{"formula": "PdLaAs", "sg": "I4₁md", "xc": "r²SCAN", "formation energy per atom [eV/atom]": -1.35}